Simulation summary

| formula | symmetry | case | theory | surface energy γ [J/m²] |
|---|---|---|---|---|
| NiTi2 | No. 225 | (1 1 1) slab, 16.9 Å slab | MEAM (force field) | 2.4 |